DFT results

Q: What does r²SCAN give for F_O-Na_Mg in rock-salt magnesia (charge 0, atom: Na with 5 O at 2.19 to 2.21 Å and 1 F at 2.22 Å, part of the defect)?
A: The ground-state partial charge on sodium from Bader analysis is 0.82 e.

Q: What does r²SCAN give for Na on Hf's site in HfC (space group Fm-3m)?
A: The QTAIM atomic charge q(Na) is 0.80 e, the local magnetic moment on Na is 0 μB, the relaxation volume is 2.9 Å³ and the closest Na-C contact is 2.43 angstrom.